Crystal & Space group & Case & Theory & Result \\
\hline
YScTa₂O₈ & C2 & +4.5% shear strain between [100] and [010] & MACE-MPA-0 (machine-learned potential) & E_strained − E_unstrained 2.072 meV/atom; shearing stress (τ) 1.246 GPa \\
fluorite cadmium fluoride & Fm3̄m & - & PBEsol & hole effective mass (harmonic mean over directions) 2.760 m₀ \\